Computed values

Q: What does vdW-DF2 give for Zr₃Si₃N₈ [P-6, #174]?
A: The electron effective mass is 0.51 m_e.

As measured, unstrained TiO2 (anatase, I41/amd) has an electron mass of 1 m_e (smallest effective mass, slightly oxygen-deficient).
Task: estimate the r2SCAN result for titania (TiO₂) [Fm-3m, #225] (at the lattice parameters of ZrO₂).
Answer: electron effective mass 1.09 m_e

Q: What does r2SCAN give for SnGeO₄ [I-4, #82] (at the lattice parameters of SnSiO₄)?
A: The electron effective mass is 0.48 m_e.

Q: What does PBEsol give for Cd₃S₂Se [Cm, #8] ((100) in-plane biaxial strain of -2.25%)?
A: The electron effective mass is 0.09 m_e.